1. Ti substituting for one Al atom in the outermost atomic layer of Al-terminated NiAl(100): BEEF-vdW on rescaled rev-vdW-DF2 geometries (remark: the same calculation in rev-vdW-DF2 missed its lab check on pure metals) segregation energy (from the like site 5.7 Å deep, negative if this site is favored) -0.23 eV
2. isolated ZnO(0001) slab of 6 cation planes built from the P6_3mc wurtzite phase, 2×2 in-plane supercell, A = 36 Å², 3 NH2⁻ added to the positive termination and an equal number of H⁺ to the negative one: LDA on r2SCAN+rVV10 geometries (remark: not checked against measurements; the relaxation didn't fully converge; unsure, as the film's gap is nearly or fully closed in r2SCAN+rVV10; sensitive to the arrangement of H) vacuum level at the polarization's positive face minus that at its negative face 2.18 eV
3. polar orthorhombic (Pca21) ZrO2, (011)-oriented layer strained biaxially by +1%, whole-crystal polarization flip where former spacer layers turn polar and former polar layers turn into spacers: HSE06 on r2SCAN+rVV10 geometries (remark: not checked against measurements) switching barrier 43.6 meV per formula unit
4. β-Ga2O3(010), fluorinated and reconstructed, carrying terminal plus bridging F after substitution of 2.2 O per nm² by 2 F apiece, removal of one surface atom as GaF3(g), surface area of 1.37 nm² per cell: rev-vdW-DF2//r2SCAN+rVV10 (remark: not checked against measurements; a rebuilt layer, which a real surface needn't reach; an upper bound) removal energy (at the easiest site found, with any ligands taken from the surface) 3.81 eV
5. Re [P6_3/mmc, no. 194], point defect N_{i}, energetically preferred site, N with 6 neighboring Re: r²SCAN (remark: rough, from a coarse k-mesh) relaxation volume 6.3 Å³
6. wurtzite GaN [P63mc], B on Ga's site next to O on N's site, charge +1, Cs symmetry, local vibrational mode: the highest of 10: r²SCAN harmonic wavenumber 929 cm-1, harmonic wavenumber (¹⁰B in place of ¹¹B at the defect's B) 960 cm-1
7. Si–O bond cleavage in Si(OSiH3)(OH)2-OSiH3 (a cluster model of SiO2) by H3PO4 in aqueous solution, associative attack at 1 molar etchant, with 6 more water molecules included explicitly: ωB97M-V/C-PCM//B3LYP-D4 (remark: this method missed its lab check) Gibbs energy of the product complex relative to the separated reactants (25 °C) 42.2 kJ/mol
8. pristine copper (111) substrate, O atom (bonded to C and Hf; one of 2 alike) of intact adsorbed Hf(OtBu)4, surface coverage 0.67 nm⁻²: r2SCAN ΔSCF on r2SCAN+rVV10 geometries (remark: not checked against measurements) core-level O 1s binding-energy shift (relative to O bonded to C and Hf in gaseous Hf(OtBu)4, after adding the adsorbate-free surface's work function) -0.39 eV, initial-state part of the O 1s shift (relative to O bonded to C and Hf in gaseous Hf(OtBu)4, after adding the adsorbate-free surface's work function) 1.24 eV, final-state (screening) part of the O 1s shift (relative to O bonded to C and Hf in gaseous Hf(OtBu)4, after adding the adsorbate-free surface's work function) -1.63 eV